Simulation summary

Within r2SCAN+rVV10, CHF₃ on the bare (001) surface of TiSi₂ in the C54 structure (adsorbed as the whole molecule, 0.64 per square nanometre) (remark: the thin slab distorts; the surface is metastable, as it has a lower form) is found to have a q_ads (Bader, net) of -0.05 e and an adsorption-induced work function change of -0.09 eV.
Within r2SCAN+rVV10, atomic Cl adsorbed on hydroxylated wurtzite ZnO(0001), with 5.6 bridging OH per nm² (coverage 0.92 per nm²) (remark: the program warned about an electronic state; a self-trapped state could be lower; the gap nearly closes, so it's sensitive to the cell and method; the slab has an unscreened polarization field; a bond of the surface opens) is found to have a q_ads (Bader, net) of -0.73 e, an E_vac(after adsorption) − E_vac(before adsorption) of 1.13 eV and an adsorbate magnetic moment, Hirshfeld spin analysis, magnitude of 0.00 Bohr magnetons.
Within r2SCAN+rVV10, aniline adsorbed on Si0.5Ge0.5(100)-(2×1), with one Cl on each dimer atom (adsorbed as the whole molecule, 0.82 per square nanometre) (remark: one random arrangement of the alloy) is found to have a q_ads (Bader, net) of 0.04 e and an E_vac(after adsorption) − E_vac(before adsorption) of -0.91 eV.
WHCp2 adsorbed on W(110) was studied in rev-vdW-DF2, where its total net Bader charge summed over the adsorbate atoms equals -1.30 e, its ΔWF on adsorption, 1.78 nm² per adsorbate equals -0.99 eV and its harmonic ν_max of the adsorbate equals 3151 cm^-1.
Within rev-vdW-DF2, Ru(CO) adsorbed on Ru(0001) already carrying 3.9 N adatoms per square nanometre (in-plane cell area 1.02 nm²) (remark: the search may have missed a lower arrangement of the layer) is found to have a total net Bader charge summed over the adsorbate atoms of 0.26 e, a work function change upon adsorption, ΔΦ of -0.16 eV and a harmonic ν_max of the adsorbate of 1933 cm^-1.
Within r2SCAN+rVV10, Ge(OEt)4 adsorbed on α-cristobalite SiO2(101) with 4.9 single silanols per nm² (adsorbed as the whole molecule, 0.61 per square nanometre) is found to have a q_ads (Bader, net) of 0.07 e and an E_vac(after adsorption) − E_vac(before adsorption) of -0.92 eV.
Within rev-vdW-DF2, atomic H on Si-precovered Ir(111) (16.5 Si/nm²) (in-plane cell area 1.03 nm²) (remark: the layer has a lower arrangement that the search missed; the layer is metastable) is found to have a total net Bader charge summed over the adsorbate atoms of -0.61 e, a work function change upon adsorption, ΔΦ of -0.09 eV and a harmonic ν_max of the adsorbate of 2054 cm^-1.
HfF4 adsorbed on bare Cu2O(111) (coverage 0.81 per nm², intact) was studied in r2SCAN+rVV10 (remark: distant slab atoms move, so it may depend on the cell's size; the surface is metastable, as it has a lower form), where its q_ads (Bader, net) equals -0.10 e and its E_vac(after adsorption) − E_vac(before adsorption) equals 0.26 eV.
atomic I adsorbed on Al-terminated θ-CuAl2(001) precovered with 13.7 O per nm² (1.46 nm² cell) was studied in rev-vdW-DF2 (remark: the surface itself rearranges; the layer rearranges into a lower form than its reference; the layer has a lower arrangement that the search missed; may include a further rebuilding of the surface), where its total net Bader charge summed over the adsorbate atoms equals -0.72 e, its work function change upon adsorption, ΔΦ equals 0.08 eV and its harmonic ν_max of the adsorbate equals 122 cm^-1.
Hf(OMe)4 adsorbed on bare Cu(111) (adsorbed as the whole molecule, 1.14 per square nanometre) was studied in r2SCAN+rVV10, where its q_ads (Bader, net) equals -0.07 e and its adsorption-induced work function change equals -0.74 eV.
Within rev-vdW-DF2, CH3 adsorbed on Mo(110) precovered with 6.2 Br per nm² (1.12 nm² cell) is found to have a total net Bader charge summed over the adsorbate atoms of -0.47 e, a work function change upon adsorption, ΔΦ of -0.06 eV and a harmonic ν_max of the adsorbate of 2856 cm^-1.
CHNCC adsorbed on Al/Co-terminated CoAl(110) was studied in rev-vdW-DF2, where its total net Bader charge summed over the adsorbate atoms equals -1.50 e, its ΔWF on adsorption, 0.91 nm² per adsorbate equals 0.11 eV and its harmonic ν_max of the adsorbate equals 2975 cm^-1.
atomic N adsorbed on diamond(100)-(2×1), with one H on each dimer atom (coverage of 0.99 × 10¹⁴ cm⁻²) was studied in r2SCAN+rVV10 (remark: at best metastable, as a reacted form is lower in r2SCAN+rVV10), where its q_ads (Bader, net) equals -0.03 e, its E_vac(after adsorption) − E_vac(before adsorption) equals 0.06 eV and its adsorbate magnetic moment, Hirshfeld spin analysis, magnitude equals 2.89 Bohr magnetons.
AlMe2Cl adsorbed on hydroxylated α-Al2O3(1-102), with 4.1 terminal OH and 4.1 bridging OH per nm² (coverage 0.82 per nm², intact) was studied in r2SCAN+rVV10, where its q_ads (Bader, net) equals 0.02 e and its E_vac(after adsorption) − E_vac(before adsorption) equals 0.39 eV.
Within r2SCAN+rVV10, Hf(OEt)4 adsorbed on Si(100)-(2×1), with one H on each dimer atom (adsorbed as the whole molecule, 0.42 per square nanometre) is found to have a q_ads (Bader, net) of -0.02 e and an E_vac(after adsorption) − E_vac(before adsorption) of -0.23 eV.
Within rev-vdW-DF2, the CH₃C(O)₂CHC(CH₃)O adsorbate on Rh(111) is found to have a total net Bader charge summed over the adsorbate atoms of -1.06 e, a ΔWF on adsorption, 1.01 nm² per adsorbate of -0.52 eV and a harmonic ν_max of the adsorbate of 3038 cm^-1.